According to r²SCAN, vacant N site near the junction of Si4O5N2 with the (001) surface of Si (3.7 Å into the amorphous Si4O5N2 from interface 2, at a site bonded to 3 Si) (remark: one site in one model; the defect moves or rebonds away from this site; the same calculation in HSE06 missed its lab check) has a U_eff = E(q+1) + E(q−1) − 2E(q) at q = 0 of -0.90 eV.
According to HSE, interstitial H near the interfaces of HfO2 on an interfacial SiO2 layer on Si(001) (6.5 Å into the Si from interface 1, the upper (001) face of Si against SiO2, bonded to 2 Si at charge +1, bonded to 1 Si at charge -1) (remark: one site in one model; its depth differs with its charge; this method missed its lab check) has a U_eff = E(q+1) + E(q−1) − 2E(q) at q = 0 of -0.23 eV.